Relaxed structures from a DFT study of an O vacancy near the interface of ZrO2/SiO2 on Si(001)

They can include metastable forms and reference structures, such as a clean host or a free molecule. Learned potentials proposed many of the starting structures, and made any amorphous part.

A periodic cell (H4O129Si122Zr33, charge +1, net moment 1 μB), relaxed in r2SCAN:
288
Lattice="10.8885 0 0 0 10.8885 0 1.0815 -0.3679 38.1182" pbc="T T T"
O 2.865 2.733 0.13
O 8.317 8.108 0.19
Si 4.047 3.855 0.294
Si 9.454 9.27 0.291
Si 1.606 1.739 0.436
Si 1.999 7.047 0.413
Si 4.098 9.38 0.43
Si 7.197 6.972 0.511
Si 7.513 1.803 0.617
Si 9.185 3.578 0.63
Si 2.831 0.052 1.629
Si 0.239 8.153 1.569
Si 8.486 0.019 1.747
Si 5.674 2.788 1.683
Si 3.039 5.46 1.738
Si 8.309 5.39 1.813
Si 5.633 8.198 1.758
Si 0.111 2.768 1.871
Si 4.271 1.381 2.999
Si 9.782 6.798 3.021
Si 1.532 9.538 3.021
Si 1.567 4.161 3.092
Si 4.347 6.807 3.149
Si 7.031 9.573 3.072
Si 9.793 1.299 3.217
Si 6.93 4.113 3.184
Si 5.63 0.032 4.408
Si 2.93 2.741 4.401
Si 2.915 8.193 4.406
Si 8.403 8.17 4.395
Si 8.354 2.712 4.462
Si 0.218 5.495 4.461
Si 0.262 10.843 4.52
Si 5.649 5.474 4.56
Si 1.61 1.378 5.817
Si 6.984 1.369 5.805
Si 4.253 4.087 5.826
Si 9.737 4.097 5.799
Si 7.059 6.843 5.834
Si 1.57 6.852 5.806
Si 4.286 9.547 5.788
Si 9.736 9.504 5.82
Si 8.364 0.004 7.14
Si 2.954 0.023 7.188
Si 0.216 2.735 7.16
Si 5.64 2.736 7.164
Si 2.912 5.478 7.16
Si 8.396 5.456 7.19
Si 0.207 8.166 7.189
Si 5.663 8.198 7.166
Si 9.718 1.368 8.505
Si 1.564 4.123 8.52
Si 7.001 4.089 8.526
Si 4.295 6.816 8.521
Si 1.571 9.535 8.528
Si 7.029 9.555 8.533
Si 4.317 1.386 8.552
Si 9.746 6.815 8.566
Si 5.696 0.033 9.899
Si 11.057 -0.013 9.86
Si 8.349 2.715 9.883
Si 2.956 2.791 9.866
Si 5.65 5.453 9.891
Si 11.1 5.451 9.915
Si 2.951 8.187 9.887
Si 8.369 8.186 9.908
Si 1.562 1.389 11.106
Si 9.685 4.093 11.228
Si 4.354 9.544 11.229
Si 7.029 1.367 11.32
Si 4.319 4.112 11.304
Si 1.585 6.829 11.252
Si 6.991 6.824 11.255
Si 9.706 9.546 11.301
Si 2.969 0.095 12.435
Si 11.06 2.665 12.468
Si 2.965 5.52 12.638
Si 8.342 5.472 12.61
Si 11.11 8.183 12.614
Si 8.33 -0.029 12.734
Si 5.679 2.736 12.693
Si 5.681 8.19 12.664
Si 1.528 4.048 13.748
Si 1.669 9.619 13.782
Si 4.281 1.319 13.968
Si 9.784 1.337 13.969
Si 9.734 6.826 13.973
Si 7.016 4.13 14.064
Si 4.254 6.925 14.08
Si 7 9.492 14.192
Si 2.625 2.524 15.101
Si 10.94 5.193 15.111
Si 0.561 0.198 15.2
Si 8.73 2.985 15.231
Si 5.853 5.777 15.344
Si 3.277 8.776 15.253
Si 5.09 10.406 15.281
Si 8.237 7.858 15.498
O 1.571 1.401 15.665
O 9.848 4.097 15.735
O 7.06 6.774 15.816
H 0.843 5.82 16.195
O 3.064 3.348 16.439
O 8.17 2.221 16.57
O 11.194 10.254 16.601
H 5.362 -0.051 16.684
O 2.481 8.641 16.721
O 5.113 5.418 16.758
O 8.9 8.118 16.996
Si 1.28 9.362 17.559
Si 2.597 3.402 17.982
O 6.488 3.593 17.987
O 10.026 5.936 18.033
Si 7.868 2.753 18.062
O 1.074 3.998 18.118
Si 5.307 4.682 18.167
Si 9.779 7.527 18.23
O 11.217 8.265 18.279
O 2.678 1.918 18.599
O 9.237 3.493 18.567
O 3.825 4.228 18.683
Si 10.511 4.521 18.671
O 1.971 10.264 18.719
O 7.472 1.542 19.037
O 5.911 5.63 19.345
Si 2.07 0.768 19.53
O 9.001 7.755 19.675
O 0.575 1.28 19.935
O 6.649 10.129 20.041
Si 7.547 0.581 20.309
O 10.743 4.778 20.253
O 9.134 0.253 20.505
Si 6.367 5.226 20.843
O 2.95 0.583 20.88
Si 10.402 1.034 21.099
O 7.821 4.587 21.119
Si 9.191 8.015 21.265
Zr 5.97 8.835 21.348
O 5.298 4.164 21.488
O 6.34 6.675 21.592
O 10.366 8.978 21.633
O 7.103 1.241 21.716
O 3.261 5.776 21.731
Zr 9.719 4.485 21.842
O 10.024 2.417 21.933
O 4.122 8.261 21.99
O 9.328 6.618 22.143
O 7.845 8.601 22.078
O 2.855 3.159 22.188
Si 3.9 4.375 22.231
O 1.528 7.676 22.249
O 11.073 0.3 22.391
Si 3.005 7.189 22.459
O 5.359 10.329 22.65
Zr 3.158 1.034 22.784
O 11.288 4.828 23.207
Zr 0.678 9.24 23.191
Zr 7.571 6.642 23.397
O 2.577 9.976 23.367
Zr 6.6 0.896 23.605
O 4.89 1.968 23.679
O 1.621 1.827 23.81
O 3.864 4.591 23.894
Zr 10.436 1.565 24.01
O 8.853 4.892 24.037
O 6.47 5.005 23.963
O 8.422 2.057 24.116
O 3.323 7.195 24.133
O 5.871 7.633 24.133
Zr 1.856 3.844 24.199
Zr 4.435 9.219 24.216
Zr 10.419 6.046 24.811
O 11.459 7.856 24.782
O 10.643 10.645 24.842
O 8.717 7.503 24.855
O 6.251 10.187 24.986
Zr 4.999 5.944 25.067
O 3.719 0.318 25.201
Zr 7.547 3.659 25.211
O 10.995 3.095 25.332
O 1.366 5.478 25.564
O 6.603 1.722 25.655
Zr 4.544 2.21 25.808
O 2.726 3.047 25.963
O 5.586 4.04 26.09
Zr 2.132 7.318 26.12
O 3.722 8.749 26.137
O 6.688 6.324 26.415
O 3.754 6.012 26.648
O 8.612 9.82 26.622
O 9.729 6.011 26.691
Zr 6.818 -0.168 26.866
Zr 8.293 7.65 26.857
Zr 10.537 10.437 26.906
O 1.493 0.81 27.039
O 1.29 9.144 27.004
Zr 3.052 10.461 27.035
O 9.943 1.501 27.172
Zr 0.973 2.77 27.212
O 7.952 3.748 27.204
O 4.747 0.877 27.47
O 6.494 8.882 27.701
Zr 6.453 5.021 27.978
O 9.97 7.982 28.104
O 1.831 6.844 28.18
O 10.45 3.979 28.307
O 7.302 1.208 28.362
O 2.365 3.692 28.435
Zr 8.99 2.496 28.591
O 5.115 3.643 28.745
Zr 3.309 5.5 28.664
O 7.994 6.203 28.698
Zr 9.947 5.907 28.868
O 5.148 6.438 29
O 2.822 9.613 29.005
O 10.612 10.359 29.041
Zr 0.834 8.539 29.131
Zr 5.569 1.751 29.394
O 11.654 1.937 29.576
Zr 5.767 8.363 29.554
O 5.383 10.49 29.853
O 3.65 1.457 30.014
O 11.019 6.995 30.263
Zr 2.304 2.955 30.378
O 9.14 1.857 30.512
O 2.758 5.111 30.52
O 7.385 8.234 30.558
Zr 3.525 10.314 30.717
Zr 10.873 0.472 30.804
O 9.557 4.599 30.909
O 4.424 8.482 31.104
O 0.998 9.392 31.051
O 5.91 2.472 31.403
Zr 7.963 3.18 31.743
O 1.927 0.881 31.801
O 1.06 3.649 31.926
Si 10.582 4.493 32.15
Si 7.699 8.388 32.136
O 3.573 3.409 32.169
O 7.047 4.926 32.216
O 9.17 7.847 32.386
Zr 11.171 7.894 32.351
O 9.854 0.043 32.491
O 2.418 7.21 32.461
O 7.433 9.922 32.559
Si 4.86 2.594 32.67
Zr 2.539 5.176 32.685
O 11.217 5.828 32.782
O 7.796 1.649 32.943
O 6.501 7.559 32.943
O 3.166 9.843 32.911
O 4.253 1.121 33.025
Si 8.4 0.177 33.195
Si 2.737 0.493 33.186
O 4.721 5.923 33.171
Zr 4.075 7.967 33.207
O 9.738 3.598 33.268
Si 6.373 5.911 33.28
O 5.46 3.293 34.014
O 11.175 8.73 34.14
O 1.92 0.795 34.504
O 2.396 5.202 34.634
O 7.199 5.793 34.677
O 8.286 0.003 34.812
Si 9.986 3.431 34.946
O 3.391 7.6 35.036
O 11.518 2.894 35.254
O 8.804 2.477 35.45
O 9.234 7.462 35.417
O 3.498 2.543 35.487
O 9.633 4.906 35.483
Si 1.965 1.966 35.641
Si 5.129 2.784 35.559
Si 10.721 8.145 35.578
O 6.208 1.549 35.691
Si 8.475 6.049 35.672
Si 2.404 6.448 35.674
Si 7.819 1.218 35.785
O 11.787 6.981 35.926
O 5.458 3.792 36.794
O 10.786 9.232 36.803
O 1.875 1.275 37.096
O 2.834 5.877 37.124
O 7.847 5.995 37.163
O 8.141 0.787 37.289
H 5.822 9.579 37.33
H 10.735 3.617 37.406
O 4.097 7.875 38.065

A periodic cell (H4O129Si122Zr33, charge +1, net moment 1 μB), relaxed in HSE06:
288
Lattice="10.8885 0 0 0 10.8885 0 1.0815 -0.3679 38.1182" pbc="T T T"
O 2.872 2.712 0.147
O 8.326 8.093 0.206
Si 4.05 3.833 0.299
Si 9.463 9.251 0.292
Si 1.614 1.718 0.439
Si 2.009 7.042 0.405
Si 4.106 9.374 0.447
Si 7.205 6.96 0.514
Si 7.515 1.789 0.624
Si 9.183 3.559 0.648
Si 2.836 0.041 1.643
Si 0.247 8.137 1.572
Si 8.489 0 1.745
Si 5.676 2.772 1.691
Si 3.04 5.446 1.731
Si 8.311 5.377 1.822
Si 5.64 8.181 1.764
Si 0.116 2.748 1.872
Si 4.275 1.368 3.008
Si 9.788 6.785 3.023
Si 1.534 9.524 3.025
Si 1.571 4.147 3.088
Si 4.349 6.788 3.147
Si 7.038 9.558 3.074
Si 9.795 1.281 3.215
Si 6.931 4.099 3.187
Si 5.636 0.017 4.408
Si 2.933 2.732 4.402
Si 2.92 8.178 4.404
Si 8.409 8.156 4.395
Si 8.358 2.697 4.457
Si 0.222 5.479 4.459
Si 0.264 10.828 4.521
Si 5.65 5.46 4.562
Si 1.612 1.366 5.814
Si 6.989 1.356 5.802
Si 4.256 4.074 5.827
Si 9.74 4.083 5.794
Si 1.574 6.838 5.802
Si 7.063 6.829 5.831
Si 4.29 9.533 5.785
Si 9.739 9.49 5.82
Si 8.367 -0.008 7.136
Si 2.958 0.011 7.182
Si 0.219 2.723 7.155
Si 5.643 2.722 7.16
Si 8.4 5.442 7.184
Si 2.915 5.467 7.157
Si 0.212 8.152 7.185
Si 5.667 8.186 7.161
Si 4.32 1.373 8.547
Si 9.721 1.357 8.499
Si 1.566 4.111 8.514
Si 7.005 4.077 8.519
Si 4.298 6.805 8.515
Si 1.576 9.523 8.521
Si 7.032 9.543 8.527
Si 9.75 6.802 8.559
Si 11.061 -0.025 9.85
Si 5.7 0.021 9.893
Si 8.353 2.704 9.876
Si 2.959 2.781 9.858
Si 5.653 5.442 9.881
Si 11.105 5.44 9.908
Si 2.957 8.178 9.88
Si 8.373 8.174 9.899
Si 1.565 1.377 11.095
Si 9.689 4.084 11.219
Si 1.59 6.819 11.242
Si 6.992 6.814 11.242
Si 4.359 9.533 11.224
Si 7.032 1.357 11.312
Si 4.321 4.103 11.294
Si 9.711 9.535 11.288
Si 2.973 0.088 12.423
Si 11.063 2.654 12.455
Si 2.972 5.515 12.628
Si 8.345 5.465 12.596
Si 11.114 8.174 12.601
Si 8.335 -0.041 12.72
Si 5.681 2.729 12.679
Si 5.687 8.178 12.656
Si 1.533 4.042 13.73
Si 1.674 9.609 13.767
Si 4.282 1.314 13.954
Si 9.786 1.327 13.955
Si 7.018 4.124 14.047
Si 9.734 6.82 13.958
Si 4.261 6.917 14.076
Si 7.008 9.478 14.177
Si 2.626 2.521 15.088
Si 10.935 5.18 15.087
Si 0.567 0.191 15.181
Si 8.727 2.974 15.214
Si 3.286 8.776 15.237
Si 5.865 5.768 15.339
Si 5.099 10.399 15.253
Si 8.246 7.851 15.495
O 1.572 1.396 15.631
O 9.842 4.088 15.701
O 7.069 6.769 15.799
H 0.827 5.8 16.181
O 3.044 3.339 16.435
O 8.171 2.219 16.559
O 11.211 10.259 16.587
H 5.374 -0.064 16.656
O 2.502 8.664 16.713
O 5.146 5.4 16.759
O 8.908 8.105 16.995
Si 1.296 9.375 17.549
Si 2.592 3.406 17.979
O 6.484 3.559 17.995
Si 7.877 2.741 18.054
O 1.078 4.015 18.132
O 10.047 5.947 18.054
Si 5.32 4.661 18.168
Si 9.798 7.537 18.232
O 11.234 8.275 18.259
O 9.235 3.506 18.543
O 2.656 1.928 18.607
O 3.831 4.221 18.666
Si 10.51 4.524 18.68
O 1.972 10.276 18.719
O 7.512 1.529 19.038
O 5.926 5.595 19.356
Si 2.058 0.775 19.537
O 9.043 7.777 19.688
O 11.448 1.266 19.949
O 6.654 10.132 20.061
Si 7.546 0.587 20.327
O 10.713 4.75 20.268
O 9.126 0.256 20.56
O 2.934 0.612 20.891
Si 6.362 5.217 20.865
Si 10.402 1.038 21.128
O 7.81 4.581 21.168
Si 9.2 8.009 21.284
Zr 5.982 8.829 21.354
O 5.276 4.177 21.51
O 6.335 6.673 21.597
O 7.079 1.257 21.721
O 10.35 8.975 21.709
O 3.252 5.8 21.752
Zr 9.711 4.486 21.864
O 10.03 2.42 21.963
O 4.141 8.275 22.003
O 7.842 8.575 22.081
O 2.838 3.189 22.22
O 9.323 6.605 22.15
Si 3.884 4.4 22.255
O 1.548 7.721 22.256
O 11.084 0.311 22.415
Si 3.015 7.218 22.472
O 5.421 10.294 22.671
Zr 3.118 1.065 22.79
O 11.263 4.821 23.239
Zr 0.696 9.261 23.214
Zr 7.565 6.645 23.404
O 2.6 10.002 23.373
Zr 6.587 0.905 23.603
O 4.862 1.941 23.677
O 1.604 1.857 23.815
O 3.85 4.615 23.913
Zr 10.435 1.585 24.027
O 6.464 5.022 23.973
O 8.416 2.061 24.128
O 8.841 4.906 24.06
O 3.332 7.223 24.144
O 5.872 7.634 24.149
Zr 1.848 3.863 24.233
Zr 4.446 9.234 24.224
Zr 10.411 6.063 24.819
O 11.459 7.869 24.784
O 10.647 -0.214 24.856
O 8.712 7.493 24.864
O 6.234 10.211 25.009
Zr 5.002 5.953 25.078
O 3.704 0.333 25.232
Zr 7.524 3.666 25.206
O 11.008 3.09 25.361
O 6.58 1.741 25.635
O 1.359 5.507 25.559
Zr 4.534 2.199 25.808
O 2.723 3.051 25.973
O 5.578 4.052 26.089
Zr 2.135 7.337 26.12
O 3.705 8.774 26.136
O 6.685 6.333 26.424
O 3.747 6.035 26.643
O 8.619 9.821 26.63
O 9.738 6.03 26.697
Zr 6.826 -0.173 26.87
Zr 8.301 7.646 26.862
Zr 10.542 10.455 26.911
O 1.491 0.815 27.044
O 1.282 9.154 27.011
Zr 3.042 10.47 27.046
O 9.952 1.506 27.193
Zr 0.976 2.765 27.235
O 7.941 3.759 27.185
O 4.745 0.89 27.471
O 6.51 8.893 27.706
Zr 6.453 5.028 27.968
O 9.963 7.972 28.121
O 1.861 6.88 28.18
O 7.294 1.219 28.342
O 10.436 3.977 28.313
O 2.357 3.722 28.438
Zr 8.969 2.509 28.569
O 5.136 3.646 28.74
Zr 3.308 5.524 28.657
O 7.995 6.198 28.687
Zr 9.941 5.909 28.865
O 5.151 6.448 28.983
O 2.798 9.653 29.023
O 10.62 10.363 29.029
Zr 11.708 8.541 29.129
Zr 5.575 1.768 29.382
Zr 5.779 8.365 29.549
O 11.701 1.933 29.578
O 5.389 10.492 29.829
O 3.677 1.475 30.022
O 11.029 6.978 30.242
Zr 2.33 2.968 30.368
O 9.155 1.878 30.476
O 2.797 5.113 30.511
O 7.384 8.244 30.552
Zr 3.56 10.33 30.704
Zr 10.888 0.475 30.784
O 9.561 4.596 30.926
O 0.943 9.378 31.045
O 4.437 8.493 31.082
O 5.925 2.482 31.395
Zr 7.98 3.184 31.73
O 1.94 0.857 31.784
O 1.086 3.663 31.9
Si 10.603 4.487 32.148
Si 7.718 8.394 32.126
O 3.585 3.417 32.162
O 7.069 4.913 32.236
Zr 11.175 7.881 32.342
O 2.435 7.209 32.445
O 9.186 7.848 32.359
O 9.87 0.077 32.465
O 7.465 9.926 32.551
Si 4.87 2.598 32.658
Zr 2.554 5.181 32.667
O 11.244 5.823 32.766
O 7.817 1.659 32.919
O 6.527 7.562 32.932
O 3.198 9.843 32.887
O 4.259 1.125 33.001
Si 8.424 0.191 33.179
Si 2.752 0.486 33.169
O 4.747 5.938 33.154
Zr 4.084 7.961 33.181
O 9.779 3.588 33.271
Si 6.395 5.918 33.279
O 5.458 3.282 34.013
O 11.171 8.713 34.125
O 1.94 0.789 34.489
O 2.432 5.217 34.608
O 7.213 5.806 34.679
O 8.308 0.014 34.794
Si 10.013 3.421 34.948
O 3.421 7.61 35.009
O 11.541 2.881 35.268
O 8.832 2.467 35.444
O 9.259 7.443 35.423
O 3.515 2.517 35.494
O 9.642 4.891 35.483
Si 1.984 1.943 35.642
Si 5.142 2.766 35.556
Si 10.741 8.133 35.571
O 6.233 1.545 35.677
Si 8.491 6.04 35.675
Si 2.44 6.458 35.652
Si 7.841 1.217 35.779
O 11.823 6.984 35.903
O 5.464 3.761 36.802
O 10.8 9.207 36.806
O 1.897 1.247 37.093
O 2.863 5.893 37.105
O 7.864 5.986 37.164
O 8.154 0.793 37.285
H 10.72 3.593 37.419
H 5.831 9.578 37.351
O 4.102 7.877 38.082

A periodic cell (H4O129Si122Zr33), relaxed in HSE06:
288
Lattice="10.8885 0 0 0 10.8885 0 1.0815 -0.3679 38.1182" pbc="T T T"
O 2.864 2.719 0.176
O 8.32 8.105 0.231
Si 4.041 3.842 0.303
Si 9.461 9.259 0.288
Si 1.604 1.722 0.436
Si 2.005 7.047 0.39
Si 7.2 6.964 0.507
Si 4.104 9.384 0.451
Si 7.511 1.793 0.599
Si 9.179 3.566 0.644
Si 2.829 0.048 1.645
Si 0.243 8.141 1.565
Si 8.482 0.01 1.737
Si 5.674 2.774 1.682
Si 3.029 5.455 1.731
Si 8.304 5.38 1.819
Si 5.635 8.185 1.765
Si 0.107 2.751 1.873
Si 4.272 1.374 3.005
Si 9.783 6.789 3.018
Si 1.528 9.525 3.023
Si 1.563 4.152 3.087
Si 4.341 6.794 3.147
Si 7.033 9.565 3.07
Si 9.785 1.286 3.214
Si 6.925 4.1 3.183
Si 5.63 0.021 4.406
Si 2.928 2.736 4.399
Si 2.913 8.183 4.405
Si 8.404 8.161 4.391
Si 8.351 2.701 4.458
Si 0.214 5.483 4.457
Si 0.255 10.83 4.518
Si 5.642 5.462 4.558
Si 1.605 1.369 5.81
Si 6.982 1.359 5.803
Si 4.249 4.077 5.827
Si 9.733 4.087 5.795
Si 1.567 6.84 5.802
Si 7.057 6.832 5.827
Si 4.284 9.537 5.785
Si 9.733 9.493 5.82
Si 8.361 -0.006 7.137
Si 2.951 0.014 7.181
Si 0.213 2.725 7.154
Si 5.636 2.725 7.161
Si 8.393 5.445 7.184
Si 2.908 5.469 7.158
Si 0.205 8.154 7.186
Si 5.661 8.188 7.16
Si 4.313 1.376 8.548
Si 9.715 1.359 8.499
Si 1.56 4.112 8.515
Si 6.999 4.079 8.521
Si 4.293 6.807 8.515
Si 1.57 9.526 8.521
Si 7.026 9.544 8.528
Si 9.743 6.804 8.561
Si 5.693 0.022 9.894
Si 11.055 -0.023 9.851
Si 8.347 2.705 9.877
Si 2.953 2.783 9.861
Si 5.647 5.443 9.883
Si 11.098 5.44 9.91
Si 2.951 8.179 9.882
Si 8.366 8.174 9.901
Si 1.559 1.378 11.098
Si 9.683 4.083 11.223
Si 1.585 6.819 11.243
Si 6.986 6.813 11.247
Si 4.354 9.533 11.227
Si 7.025 1.357 11.313
Si 4.315 4.104 11.297
Si 9.705 9.535 11.29
Si 2.966 0.087 12.427
Si 11.058 2.653 12.461
Si 2.966 5.516 12.632
Si 8.337 5.461 12.602
Si 11.108 8.172 12.602
Si 8.329 -0.042 12.721
Si 5.675 2.729 12.683
Si 5.68 8.176 12.661
Si 1.529 4.041 13.735
Si 1.668 9.606 13.769
Si 4.275 1.314 13.958
Si 9.78 1.323 13.957
Si 9.729 6.817 13.959
Si 7.01 4.121 14.056
Si 4.256 6.916 14.083
Si 7.005 9.475 14.18
Si 2.62 2.521 15.098
Si 10.93 5.179 15.092
Si 0.558 0.185 15.185
Si 8.719 2.966 15.222
Si 3.28 8.777 15.244
Si 5.096 10.398 15.255
Si 5.855 5.764 15.353
Si 8.245 7.847 15.5
O 1.563 1.393 15.622
O 9.835 4.084 15.69
O 7.064 6.767 15.791
H 0.822 5.799 16.184
O 3.034 3.33 16.445
O 8.172 2.205 16.561
O 11.207 10.256 16.589
H 5.372 -0.063 16.656
O 2.498 8.67 16.715
O 5.137 5.405 16.77
O 8.91 8.098 16.991
Si 1.292 9.378 17.563
Si 2.582 3.398 17.996
O 6.479 3.552 17.963
O 10.044 5.941 18.05
Si 7.87 2.733 18.06
O 1.07 4.013 18.131
Si 5.319 4.654 18.179
Si 9.793 7.53 18.241
O 11.231 8.268 18.252
O 9.229 3.504 18.53
O 2.644 1.92 18.618
O 3.828 4.213 18.667
Si 10.503 4.521 18.697
O 1.968 10.279 18.724
O 7.493 1.524 19.037
O 5.935 5.575 19.361
Si 2.054 0.771 19.568
O 9.032 7.779 19.679
O 11.441 1.257 19.964
O 6.647 10.123 20.057
Si 7.535 0.579 20.333
O 10.708 4.747 20.275
O 9.119 0.263 20.549
O 2.932 0.604 20.91
Si 6.372 5.212 20.88
Si 10.39 1.036 21.146
O 7.818 4.564 21.16
Si 9.199 8.012 21.282
Zr 5.978 8.831 21.375
O 5.281 4.178 21.52
O 6.354 6.677 21.587
O 7.066 1.249 21.719
O 10.371 8.964 21.675
O 3.257 5.785 21.768
Zr 9.714 4.483 21.895
O 10.032 2.424 21.969
O 4.138 8.258 21.982
O 9.315 6.605 22.133
O 7.852 8.591 22.084
O 2.852 3.177 22.241
Si 3.894 4.391 22.284
O 1.548 7.703 22.263
O 11.052 0.298 22.43
Si 3.018 7.207 22.482
O 5.392 10.3 22.669
Zr 3.131 1.053 22.828
O 11.277 4.822 23.242
Zr 0.689 9.244 23.22
Zr 7.576 6.652 23.417
O 2.586 9.983 23.371
Zr 6.584 0.894 23.616
O 4.872 1.95 23.677
O 1.601 1.842 23.821
O 3.857 4.613 23.937
O 8.851 4.899 24.038
O 6.468 5.033 23.955
Zr 10.433 1.566 24.062
O 8.415 2.036 24.113
O 3.344 7.227 24.149
O 5.882 7.639 24.147
Zr 4.437 9.23 24.236
Zr 1.851 3.853 24.255
Zr 10.419 6.046 24.843
O 11.464 7.853 24.786
O 8.729 7.474 24.872
O 10.644 10.644 24.853
O 6.235 10.194 24.992
Zr 5.03 5.952 25.106
O 3.706 0.33 25.199
Zr 7.514 3.652 25.18
O 11.007 3.098 25.363
O 6.579 1.721 25.63
O 1.375 5.502 25.57
Zr 4.536 2.204 25.819
O 2.718 3.038 25.989
O 5.582 4.033 26.075
Zr 2.141 7.335 26.139
O 3.709 8.781 26.143
O 6.711 6.293 26.432
O 3.753 6.042 26.642
O 8.606 9.794 26.633
O 9.764 6.019 26.716
Zr 6.811 -0.207 26.872
Zr 8.302 7.614 26.884
Zr 10.521 10.457 26.921
O 1.48 0.81 27.015
O 1.282 9.152 27.014
Zr 3.029 10.481 27.044
O 7.977 3.767 27.106
O 9.935 1.494 27.157
Zr 0.948 2.755 27.264
O 4.73 0.897 27.461
O 6.5 8.859 27.699
Zr 6.497 4.949 28.021
O 9.975 7.962 28.139
O 1.903 6.898 28.198
O 7.3 1.171 28.306
O 10.411 3.956 28.338
O 2.312 3.756 28.445
Zr 8.907 2.509 28.572
O 5.029 3.678 28.689
Zr 3.354 5.508 28.652
O 8.007 6.23 28.683
Zr 9.934 5.889 28.897
O 5.19 6.43 28.989
O 2.794 9.699 29.025
O 10.619 10.364 29.025
Zr 11.712 8.537 29.128
Zr 5.632 1.844 29.371
O 0.882 1.904 29.537
Zr 5.794 8.346 29.548
O 5.417 10.498 29.814
O 3.726 1.509 30.059
O 11.041 6.973 30.26
Zr 2.355 2.971 30.358
O 9.23 1.892 30.459
O 2.862 5.119 30.523
O 7.397 8.242 30.558
Zr 3.608 10.367 30.683
Zr 10.892 0.499 30.763
O 9.539 4.643 30.927
O 0.92 9.38 31.045
O 4.445 8.497 31.073
O 5.869 2.537 31.406
Zr 7.911 3.226 31.598
O 1.945 0.875 31.785
O 1.067 3.696 31.843
Si 10.583 4.501 32.142
Si 7.715 8.422 32.129
O 3.529 3.415 32.223
O 7.066 4.955 32.222
Zr 11.165 7.897 32.327
O 2.423 7.228 32.438
O 9.178 7.872 32.389
O 9.873 0.096 32.454
O 7.458 9.959 32.526
Zr 2.518 5.198 32.641
Si 4.842 2.623 32.681
O 7.808 1.702 32.839
O 11.234 5.833 32.771
O 6.523 7.597 32.946
O 3.214 9.86 32.877
O 4.263 1.143 33.045
Si 8.412 0.245 33.127
Si 2.755 0.497 33.163
O 4.749 5.961 33.156
Zr 4.08 7.973 33.155
O 9.808 3.6 33.281
Si 6.396 5.947 33.271
O 5.442 3.314 34.031
O 11.187 8.721 34.131
O 1.943 0.796 34.492
O 2.428 5.234 34.6
O 7.219 5.827 34.677
O 8.288 0.067 34.75
Si 10.015 3.442 34.933
O 3.421 7.633 35.007
O 11.536 2.887 35.293
O 9.266 7.458 35.441
O 3.507 2.531 35.528
O 8.827 2.502 35.453
O 9.65 4.907 35.498
Si 1.978 1.949 35.64
Si 5.13 2.791 35.56
Si 2.447 6.474 35.634
Si 10.753 8.142 35.566
O 6.227 1.577 35.697
Si 8.496 6.052 35.666
Si 7.837 1.248 35.756
O 11.834 7.001 35.931
O 5.449 3.781 36.819
O 10.797 9.217 36.812
O 1.892 1.246 37.098
O 2.877 5.902 37.093
O 7.863 5.999 37.161
O 8.159 0.799 37.262
H 10.735 3.613 37.427
H 5.833 9.591 37.36
O 4.1 7.888 38.094
